diamond (C), substitutional Ag, total magnetic moment 1 μB for q = +2 and 2 μB for q = +1
functional: HSE06
remark: the spin is unsure; the carrier changes its orbital on the way; from an extrapolated curve; such barriers missed their lab check, and real ones can be far lower
classical capture barrier from the configuration-coordinate curves (hole capture at charge +1): 0.07 eV

HfZrO4 in Pc, Al on Zr's site next to Ti on Hf's site, polar orthorhombic phase, Hf and Zr in alternate (001) planes, charge 0, spin 1/2, about C1 symmetry, nucleus: Zr with 7 O at 2.03 to 2.30 Å, 3.69 Å from the atom with the most spin
functional: r²SCAN on HSE06 geometries
remark: a lower, rearranged state exists; the sign means little, as η is near 1
quadrupole coupling eQVzz/h of ⁹¹Zr: 19.8 MHz

a parallel bilayer of CaI2 sliding from AbC AbC to AbC BcA stacking, sites lettered from the bottom, anions in capitals
functional: rev-vdW-DF2
remark: not checked against measurements
lattice constant (fixed at the lone layer's): 4.460 Å

gaseous Cu(MeCp)2⁺, triplet, cation of: bis(methylcyclopentadienyl)copper
functional: B2GP-PLYP-D3(BJ)//ωB97X-D3(BJ)
remark: a ground state's spin is unsure
electronic energy of the singlet relative to the triplet: -0.20 eV

conversion of surface-bound CH3NC(CH3)(O)NCH3 to Me-amd and atomic oxygen adsorbates on cobalt (0001), Me-amd: N,N'-dimethylacetamidinate
functional: harmonic transition-state theory on RPBE//rev-vdW-DF2
log10 of the forward rate constant in s⁻¹ (200 °C): 11.8
log10 of the forward rate constant in s⁻¹ (300 °C): 12.1
log10 of the forward rate constant in s⁻¹ (400 °C): 12.4
log10 of the backward rate constant in s⁻¹ (300 °C, per site at unit coverages): -2.1

substitutionally F-doped Zn2SnO4 (P4122) (3.12% of O sites, 1.5×10²¹ cm⁻³), supercell with periodic neutral dopants, first shell 3 Zn and 1 Sn, lattice vectors of the undoped host (r2SCAN), local symmetry 1, scalar-relativistic (no SOC)
functional: LAK on r²SCAN geometries
remark: not checked against measurements; another form is close in energy, and other methods may prefer it
Fermi level above the conduction band edge: 1.345 eV

luzonite AlAs4Ga3, Cu incorporated on the Ga sublattice, alloy with ordered site occupancies
functional: DD-RSH-CAM
remark: may be too deep; this method missed its lab check on levels
zero phonon line (electron capture at charge -1): 0.76 eV
relaxation energy (electron capture at charge -1): 0.17 eV
mean phonon energy (electron capture at charge -1): 24 meV
lower bound on the Huang Rhys factor (electron capture at charge -1): 7.0
classical barrier to nonradiative capture (electron capture at charge -1): 0.54 eV
emission peak if radiative (electron capture at charge -1): 0.60 eV

ZnO in the NaCl (B1) structure containing 16.7% lithium and 16.7% aluminum on the metal sites, σ = 0, single SQS configuration, Zn32Li8Al8O48
functional: r²SCAN+rVV10
effective coordination number of O: 5.6
mean bond length of O: 2.065 Å